NiTaSe2 [P21/c, monoclinic] | r2SCAN+rVV10 | states at the Fermi level per eV per atom of its element (Ni 3d): 0.25 | states at the Fermi level per eV per atom of its element (Ta 5d): 0.58 | states at the Fermi level per eV per atom of its element (Se 4p): 0.089
ZnAuMg2 [P21/m, monoclinic] | r2SCAN | states at the Fermi level: 0.29 per eV per atom
CaCO3 [P-1] | r2SCAN shifted to the HSE06 gap | onset of direct absorption at 1 per μm: 7.23 eV | calculated onset above band gap: 0.41 eV | onset of direct absorption at 10 per μm: 8.26 eV | direct absorption at 589 nm: 0.00 per μm | efficiency of an ideal solar cell 0.5 μm thick by direct absorption: 0.0 %
AuTl3K4O8 [C2/m, monoclinic] | r2SCAN | mean Bader charge (K): 0.83 e | mean Bader charge (Tl): 1.48 e | mean Bader charge (Au): 1.12 e | mean Bader charge (O): -1.11 e
In4Sn4Bi [I4/mmm] | r2SCAN | nearest neighbours (In–In): 3.26 Å | nearest neighbours (In–Sn): 3.30 Å | nearest neighbours (In–Bi): 3.35 Å
InScMnTe3 [P21/m, monoclinic] | r2SCAN+rVV10 | field gradient Vzz (Mn): 0.71 ×10²¹ V/m² | field gradient's asymmetry (Mn): 0.93 | quadrupole coupling size (Mn): 5.69 MHz | highest NQR line (Mn): 1.52 MHz | field gradient Vzz (Sc): 0.57 ×10²¹ V/m² | field gradient's asymmetry (Sc): 0.53
Pt3Co [Pmm2, orthorhombic] | r2SCAN | states at the Fermi level: 1.06 per eV per atom
Co2Nb2TaZr [Fmm2, orthorhombic] | r2SCAN | states at the Fermi level per eV per atom of its element (Zr 4d): 0.78 | states at the Fermi level per eV per atom of its element (Ta 5d): 0.94 | states at the Fermi level per eV per atom of its element (Nb 4d): 0.89 | states at the Fermi level per eV per atom of its element (Co 3d): 0.68